Simulation summary

the tetragonal La3BeN3 (210) surface (P4/mmm, no. 123) was studied in r²SCAN, where its γ_surf equals 0.93 J/m².
the monoclinic Sr11CaGdBi11Cu12S36 (111) surface (Pm, no. 6) was studied in r²SCAN, where its γ_surf equals 0.54 J/m².
the monoclinic Ca4ScGaAl2O10 (012) surface (P2_1/c, no. 14) was studied in r²SCAN, where its γ_surf equals 1.49 J/m².
the tetragonal LaAuO (103) surface (P4/nmm, no. 129) was studied in r²SCAN, where its γ_surf equals 0.71 J/m².